Simulation summary

alpha-MnF4 by r²SCAN+U => K_0 28 GPa
CeInGa2I6 in R3 by r²SCAN+U shifted to the HSE06 gap => index of refraction at 589 nm for light polarized perpendicular to the c-axis 2.24, real part of the refractive index for E ∥ c at 589 nm 2.23
Mo3PtGaN in P213 by r2SCAN => C11 405 GPa, C12 210 GPa, C44 125 GPa
Gd2MgIrO6 in P21/c by r2SCAN => cell volume per atom 11.7 Å³ per atom
BaSrSn6 in R-3m by r2SCAN => width of the hyperbolic frequency range 0.00 eV, average imaginary part of the interband relative permittivity (800–2500 nm) 49
C5H10BrN3O in P-1 by r²SCAN+rVV10 => effective mass of holes at 3° to the a-axis 6.6 m0, hole effective mass m_h* at 16° from the b* axis 13 m0, hole effective mass at 20° from [01−1] 17 m0
ZnCo3F8 in C222 by r²SCAN+U => average Bader volume of Zn 8.7 Å³, average Bader volume of Co 9.7 Å³, average Bader volume of F 14.8 Å³
La2IrAuC in P4/mmm by r2SCAN => ΔH_f -0.72 eV per atom
Ca2Pt3GaGe4 in P-4m2 by r2SCAN => ΔH_f -0.73 eV per atom
Al2CO in P-4m2 by HSE06 => calculated direct band gap 2.33 eV, calculated band gap with SOC 1.94 eV
Ti(HAsO4)2·H2O in P21/c by r²SCAN+rVV10 => calculated direct band gap 3.65 eV
C6H10Cl6N4Sn in P21/c by r²SCAN+rVV10 => N–H nearest-neighbor distance 1.02 Å, C–H nearest-neighbor distance 1.08 Å, H–Cl nearest-neighbor distance 2.43 Å, Sn–Cl nearest-neighbor distance 2.43 Å